Simulation summary

| compound | case | theory | remark | peak interlayer shear stress (out of AbA CaC stacking) [MPa] |
|---|---|---|---|---|
| bilayer of H-MoSTe (Te-Mo-S from the bottom) on MoSe2 sliding from AbA BcB to AbA CaC stacking | sites lettered from the bottom, anions in capitals, strained to a common lattice | DFT-LDA | not checked against measurements | 672 |